When a stepped Au(100) surface with a single Al adatom at a close-packed step is calculated with r²SCAN+rVV10 (remark: this method missed its lab check on barriers), the terrace hopping barrier, upper terrace is 0.984 eV, the energy barrier for hops parallel to the step, at its lower edge is 0.656 eV, the E_a for step descent by hopping (initial state at the upper step edge) is 1.039 eV, the Schwoebel barrier for hopping over the step edge (descent saddle less terrace saddle) is 0.105 eV, the descent saddle-point energy for the exchange mechanism, relative to the upper-edge adsorption site is 0.410 eV and the Ehrlich-Schwoebel (ES) barrier, exchange mechanism, as descent saddle minus terrace saddle is -0.524 eV.